{"compound": "reaction Ru(C2H5)Cp(CO)2* → Ru(CH3CH)Cp(CO)2* + H* on Ru(10-15) precovered with 8.9 O per nm²", "system": "1.69 nm² surface supercell", "method": "harmonic transition-state theory on r²SCAN+rVV10//rev-vdW-DF2", "remark": "the same calculation in rev-vdW-DF2 missed its lab check on clean surfaces' barriers; the layer rearranges into a higher form than its reference, and a lower one may exist; the layer has a lower arrangement that the search missed; the search may have missed a lower arrangement of the layer; may be too fast, as any rise to the separated fragments isn't counted", "log10 of the forward rate constant in s⁻¹ (200 °C)": 3.9, "log10 of the forward rate constant in s⁻¹ (300 °C)": 5.5, "log10 of the forward rate constant in s⁻¹ (400 °C)": 6.6}
{"compound": "*IrF₄ → *IrF₃ + *F over Ir(100)", "method": "r²SCAN+rVV10//rev-vdW-DF2", "remark": "the same calculation in rev-vdW-DF2 missed its lab check", "activation barrier from the adsorbed reactant [eV]": 0.40}
{"compound": "H interstitial near the interface of pseudomorphic In₀.₅Ga₀.₅As with InP(001)", "system": "in In₀.₅Ga₀.₅As, 3.1 Å from interface 1, +1 charge state attached to 1 As, -1 charge state attached to 1 Ga", "method": "HSE06", "remark": "one site in one model; one charge is only metastable; this method missed its lab check", "transition level above valence band of InP (+1/-1) [eV]": 1.21, "transition level below conduction band of InP (+1/-1) [eV]": 0.11}
{"compound": "α-cristobalite SiO2(101) with 4.9 single silanols per nm²", "system": "band of the O-H stretch of OH bonded to Hf (mixed with the O-H stretch of OH bonded to Hf and In; one mode per cell) at the reacting site after the step Hf-O-H* + InMe3 → Hf-O-InMe2* + CH4 (earlier: HfCl4 binds at O-H and loses Cl as HCl, then H2O replaces the grafted group's Cl with OH, releasing HCl (three times)), 1.6 nm² cell", "method": "rev-vdW-DF2", "remark": "not checked against measurements; the product may have lower forms", "infrared intensity (per cell, field normal to the surface) [km/mol]": 33}
{"compound": "double C substitution at adjacent upper and lower Se sites of an isolated 2H-WSe₂ monolayer", "method": "r²SCAN+rVV10", "remark": "not checked against measurements", "binding energy (positive if they attract) (between neutral defects) [eV]": 0.21}
{"compound": "Mo(110) (clean surface)", "system": "surface Mo atom (bonded to 10 Mo, and to C, O and S of the adsorbate; 0.1 Å above the adsorbate-free surface's top heavy atom) beside intact adsorbed COS, adsorbed at an areal density of 0.89/nm²", "method": "r²SCAN+rVV10", "remark": "partly dissociated, with a bond stretched by over 18%; at best metastable, as a reacted form is lower", "shortest bond length Mo-Mo [Å]": 2.70, "longest bond length Mo-Mo [Å]": 3.16, "bond length Mo-C (to the adsorbate) [Å]": 2.18, "bond length Mo-O (to the adsorbate) [Å]": 2.28, "bond length Mo-S (to the adsorbate) [Å]": 2.50}
{"compound": "hydroxylated monoclinic ZrO₂(-111) surface (4.5 bridging OH/nm²)", "system": "surface Zr atom (bonded to 6 O, and to O of the adsorbate; 1.2 Å below the adsorbate-free surface's top heavy atom) beside intact adsorbed AlMe2(OiPr), adsorbed at an areal density of 0.75/nm²", "method": "PBEsol ΔSCF on r²SCAN+rVV10 geometries", "remark": "its lab check passed, but had no case like this; its calibration, in a metal, may not carry over; a bond of the surface opens; less sure for a transition metal in a compound", "core-level Zr 3d5/2 binding energy (from the vacuum level of the adsorbate-free surface, calibrated to one measured line) [eV]": 185.96}
{"compound": "PtCoO2", "space_group": "R-3m", "system": "delafossite structure, in tension along [10-10], other stresses relaxed", "method": "RPBE", "true tensile stress (at 15% tensile strain) [GPa]": 25.1, "true tensile stress (at 17.5% tensile strain) [GPa]": 25.3, "true tensile stress (at 18.8% tensile strain) [GPa]": 25.0, "true tensile stress (at 20% tensile strain) [GPa]": 24.3}
{"compound": "C diffusion along the coincidence interface of Cu(111) with β-Si3N4(0001)", "system": "matched at 9:1 surface cells, rotated by 0°, Si3N4 strained by -0.3% and -0.3%", "method": "PBEsol", "remark": "the same calculation in r2SCAN missed its lab check; an idealized interface", "activation energy including any defect formation (along [-101]) [eV]": 1.62, "activation energy including any defect formation (along [1-21]) [eV]": 1.62, "activation energy in the easiest direction minus the bulk's [eV]": 0.42, "activation energy in the easiest direction minus the bulk's, plus the segregation energy [eV]": -0.57}
{"compound": "uncoated rutile-phase GeO₂(110)", "system": "ordered monolayer of the carboxylic acid C11H5F17O2 (R-COOH → RCOO* + H*, R = 1H,1H,2H,2H-perfluorodecyl, H* on a surface anion), 2-molecule cell, 3.74 molecules/nm²", "method": "rev-vdW-DF2", "remark": "this kind of calculation missed its lab check; sensitive to the slab's thickness", "monolayer thickness (from the uncoated surface's top atom to the molecules', not counting H) [Å]": 14.8}
{"compound": "Cu₃Al", "space_group": "Pmmn", "system": "free-standing (001) slab, 0.89 nm thick,, 8 atomic planes, both surfaces mixed Al-Cu, terminating cut 0.77 Å above the next Cu plane, b longer than a, at 300 K, conduction along [100]", "method": "PBEsol on rescaled r²SCAN geometries", "remark": "not checked against measurements", "ballistic conductance per width [G₀/nm]": 9.24, "ballistic conductance per cross-sectional area [×10¹⁵ S/m²]": 0.802, "ratio to the bulk's ballistic conductance per area": 0.760, "ratio to the bulk's conductivity (at the same constant relaxation time)": 0.724}
{"compound": "the second intermediate in the aqueous cleavage of the Zr-O bond of ZrF3-OSi(OH)3 (a cluster model of a silicate of Zr) by HF2⁻", "system": "3 further explicit waters, etchant at 1 mol/L, a path on which the metal first binds the new group; at this point: with the bond whole and a new group other than water on the metal", "method": "B3LYP-D4/C-PCM", "Zr-O distance (bond to the leaving group) [Å]": 2.055}
{"compound": "substitutional Sc at a site 1.2 Å below the Cu(110) surface", "method": "r²SCAN+rVV10 on rescaled rev-vdW-DF2 geometries", "remark": "the same calculation in rev-vdW-DF2 missed its lab check on pure metals", "substitution energy (Sc taken from solid Sc, Cu returned to solid Cu) [eV]": -0.35, "segregation energy (from the like site 3.7 Å deep, negative if this site is favored) [eV]": -0.38}
{"compound": "diamond-cubic Ge", "space_group": "Fd-3m", "system": "H-vacancy pair (Hᵢ–V_Ge), at the measured lattice, charge -2, spin 1/2, about Cs symmetry, nucleus: Ge with 4 Ge at 2.46 to 2.52 Å, 4.47 Å from the atom with the most spin, mean of 2 alike", "method": "HSE06", "remark": "probably depends on the cell's size; sensitive to the k-mesh", "net spin on the atom (in its Voronoi cell) [electrons]": 0.013, "net s spin on the atom (in its PAW sphere) [electrons]": 0.002, "net p spin on the atom (in its PAW sphere) [electrons]": 0.007}
{"compound": "MgZn₃Se₄", "space_group": "P-43m", "system": "Au at the Mg position (Au_Mg), ordered alloy, at the chemical-potential limit that minimizes the defect formation energy, μ_Au = 0 eV and μ_Mg = -2.68 eV referenced to the elements", "method": "r²SCAN with HSE06 band edges + a polaron self-interaction correction", "remark": "not checked against measurements", "formation energy with Fermi level at valence band top (charge 0) [eV]": 1.08}
{"compound": "amorphous In-Ga-Zn oxide (In:Ga:Zn = 5:1:3)", "system": "In atom (bonded to 5 O; 3.55 Å from the defect) at an O vacancy holding one H (charge +1; as H on metal; the missing O was bonded to 2 In and 2 Zn; nearest metals Zn at 1.8 Å, In at 2.2 Å, In at 2.2 Å, Zn at 2.9 Å and Zn at 3.5 Å)", "method": "HSE06 on r²SCAN geometries", "remark": "such values missed their lab check, which had only other elements; a learned potential made the glass", "quadrupole coupling C_Q of ¹¹⁵In [MHz]": -167}
{"compound": "SiH₂Cl₂* dissociation to SiHCl₂* + H* on the (112) face of Si-terminated tetragonal WSi₂ carrying 4.0 N(CH₃)₂ per nm²", "system": "1.24 nm² surface supercell", "method": "RPBE//rev-vdW-DF2", "remark": "the barrier may be too high, as the path starts above the reactants' lowest state; it binds differently on the clean surface", "energy of the transition state less that on the clean surface, both relative to the gas [eV]": 1.64}
{"compound": "MoO(OH)Cl₂(ads) → MoO₂Cl₂(ads) + H(ads) on tetragonal MoSi₂(110) (Mo/Si termination)", "method": "harmonic transition-state theory on RPBE//rev-vdW-DF2", "log10 of the forward rate constant in s⁻¹ (200 °C)": 6.0, "log10 of the forward rate constant in s⁻¹ (300 °C)": 7.2, "log10 of the forward rate constant in s⁻¹ (400 °C)": 8.1, "log10 of the backward rate constant in s⁻¹ (300 °C, per site at unit coverages)": 6.3}
{"compound": "W(001)/o-Hf₀.₅Zr₀.₅O₂/W(001) capacitor", "system": "O atom (bonded to 2 Hf at 2.12 to 2.26 Å and 2 Zr at 2.17 to 2.23 Å; 3.6 Å from the defect's centre; 4.1 Å into the orthorhombic Hf0.5Zr0.5O2 from the electrode's outer plane that the polarization points towards) at interstitial H (1.4 Å outside the electrode's outer plane that the polarization points towards) in a stack", "method": "PBEsol ΔSCF on r²SCAN geometries", "remark": "atoms' shifts narrowly missed their lab check; one small model of the interface; the shift's zero is unsure by a few tenths of an eV", "core-level O 1s binding-energy shift (relative to the mean line 3 to 5.5 Å from the metal in the orthorhombic Hf0.5Zr0.5O2 without the defect) [eV]": 0.18, "initial-state part of the O 1s shift (relative to the mean line 3 to 5.5 Å from the metal in the orthorhombic Hf0.5Zr0.5O2 without the defect) [eV]": 0.24, "final-state (screening) part of the O 1s shift (relative to the mean line 3 to 5.5 Å from the metal in the orthorhombic Hf0.5Zr0.5O2 without the defect) [eV]": -0.06}
{"compound": "amorphous SiBCN network in which 8% of the atoms are hydrogen (simulation cell Si₂₈B₂₄N₅₄C₈H₁₀)", "system": "reaction B-C + CH3OH → B-OCH3 + H-C of one molecule with one B-C bond, in the product, for one typical 1.6 Å B–C bond, with the attacked B bonded to 2 N and 1 C and the leaving C to 4 B at 108°, 118° and 119° to the bond", "method": "r²SCAN+rVV10", "remark": "the glass is a bond-switching model", "Bader charge of the attacked B [e]": 2.31, "Bader charge of the leaving C [e]": -1.90, "Bader charge of the molecule's O [e]": -1.36, "Bader charge of the transferred H [e]": -0.07}
{"compound": "a free-standing (101) film of 6 cation layers cut from tetragonal (P42/nmc) HfO2", "system": "indexed on a 3.6 × 3.6 × 5.2 Å cell, bare, doped with 1 Ti for Hf per 45 Å² cell, dopants in the middle layers", "method": "r²SCAN+rVV10", "remark": "not checked against measurements", "mean change on doping in the bond vectors of cation layer 1 (counted from the surface, mean of both faces) [Å]": 0.06, "mean change on doping in the bond vectors of cation layer 2 (counted from the surface, mean of both faces) [Å]": 0.09, "mean change on doping in the bond vectors of cation layer 3 (counted from the surface, mean of both faces) [Å]": 0.14}
{"compound": "single Al atom adsorbed on Rh(111) at a biaxial strain of −3%", "method": "PBEsol", "distance to the nearest Rh atom (at its lowest site) [Å]": 2.41, "height above the clean surface's outermost atom (at its lowest site) [Å]": 1.89, "Bader charge (at its lowest site) [e]": 1.22, "magnitude of its Hirshfeld spin moment (at its lowest site) [μB]": 0.00, "energy in the hcp hollow less that in the fcc hollow [eV]": -0.040}
{"compound": "a-In₂O₃", "system": "O atom (bonded to 3 In at 2.09 to 2.18 Å), no defects, quench #5", "method": "LAK on r²SCAN geometries", "remark": "such values missed their lab check; a learned potential made the glass", "quadrupole coupling C_Q of ¹⁷O [MHz]": 3.49}
{"compound": "non-crystalline In–Ga–Zn oxide with [In]:[Ga]:[Zn] = 1:1:4", "system": "O atom (bonded to 1 In, 1 Ga and 1 Zn; 3.26 Å from the defect) at an O vacancy (charge 0; the missing O was bonded to 2 In and 2 Zn; nearest metals In at 1.5 Å, Zn at 1.8 Å, Zn at 2.2 Å, Ga at 3.0 Å and In at 3.1 Å)", "method": "r2SCAN", "remark": "such values missed their lab check; a learned potential made the glass", "quadrupole coupling C_Q of ¹⁷O [MHz]": 3.76, "field-gradient asymmetry η": 0.13}